Simulation summary

Within MACE-MPA-0 (machine-learned potential), zircon-type ScVO4 in I41/amd is found to have a lowest zone-center optical phonon frequency (negative if imaginary) of 113.9 cm^-1.
Within HSE03, Sr2Mg2Zn2Si3Ge in C2 is found to have a density of states N(E) averaged over approximately EF ± 0.2 eV of 0.180 states/eV per atom.
Within r2SCAN, PdAu3 in I4/mmm is found to have an electron-phonon resistivity at 300 K of 3 uOhm cm.
Y2Mn2CoCuGe4 in C222 was studied in r2SCAN, where its enthalpy of formation equals -0.6 eV per atom.
hafnium monosulfide in I41md (under biaxial strain of -3% in the (001) plane) was studied in r2SCAN, where its lattice parameter a equals 3.296 Å, its lattice constant c equals 12.13 Å, its ρ equals 10.61 g/cm^3, its average nearest-neighbor distance equals 2.552 Å, its shortest Hf nearest-neighbour distance equals 2.552 Å and its maximum first-shell bond length around hafnium equals 2.586 Å.
Within GAM, CdSb2 in Pna21 is found to have an enthalpy of formation of 0.0 eV per atom.
Within r2SCAN, CaAuLi in Imm2 is found to have a maximum first-shell bond length around lithium of 3.336 Å.
2H-NbSe2 in P63/mmc (+3% biaxial strain in the (0001) plane) was studied in PBEsol+DMFT, where its largest long-lived d-shell local moment in the paramagnetic state equals 0.326 Bohr magnetons, its highest instantaneous on-site magnetic moment of the d electrons equals 1.718 Bohr magnetons and its m*/m_band equals 1.248.
Within WC, MgFe2O3 in C2/m (remark: not the ground state) is found to have a density of states N(E) averaged over approximately EF ± 0.4 eV of 0.574 states/eV per atom and a largest local spin magnetic moment μ_spin of 3.442 Bohr magnetons.
Within PBEsol, VGaRu2 in P4/mmm is found to have a volume per atom of 13 Å^3/atom.
Within r2SCAN, MgCdSnS3 in P3m1 is found to have an electron band mass of 0.29 m₀.
Within HSE06, NaAuH2 in R-3m is found to have an enthalpy of formation of -0.2 eV per atom.
Within GAM, In2GaAl2Sb5 in R3m is found to have an incompressibility of 37 GPa.
LaMnSi in P4/nmm (at the lattice parameters of LaMnGe) was studied in HSE06 (remark: doubtful), where its lowest zone-center optical phonon frequency (negative if imaginary) equals 100.1 cm^-1.
Sr2CrNbO6 in C2/m was studied in CAM-B3LYP (remark: not the ground state), where its largest local spin magnetic moment μ_spin equals 2.570 Bohr magnetons.
V2Ir3Al in P4/mmm was studied in r2SCAN, where its ρλ figure of merit for c-axis transport equals 12.94 10⁻¹⁶ Ω m².
Within HSE12+SOC, SrCa5S6 in C2/m is found to have a calculated VBM–CBM gap of 3.7 eV.
HgSnSe2 in P4/mmm was studied in PBEsol, where its incompressibility equals 63 GPa.
Within PBEsol, Cs2LiAuF6 in I4/mmm (shear strain of +4.5% between the [110] and [001] directions) (remark: doubtful: two programs disagree under PBEsol) is found to have a calculated minimum direct energy gap of 2.023 eV.
Within r2SCAN+SOC, MgRu2ZnGa2 in P-3m1 is found to have an enthalpy of formation of -0.2 eV per atom.
Within r2SCAN, Cs2RbKClF3 in Pm (remark: doubtful) is found to have an orientationally averaged effective hole mass (harmonic average) of 2.849 m₀.
SrRuRhP2 in I-4m2 was studied in HSE06, where its calculated VBM–CBM gap equals 0.0 eV.
Within r2SCAN, ordered Mg0.25Cd0.25Zn0.5 in I4/mmm is found to have a ρ of 6.311 g/cm^3, an average nearest-neighbor distance of 2.895 Å, a lattice parameter a of 4.204 Å, a lattice constant c of 7.962 Å and a mean distance d_avg of the 12 nearest atoms from the Cd site of 2.921 Å.
Within revPBE0, LiIBr2 in P63/mmc (uniaxially strained by -2% along [1-100]) is found to have a calculated VBM–CBM gap of 2.5 eV.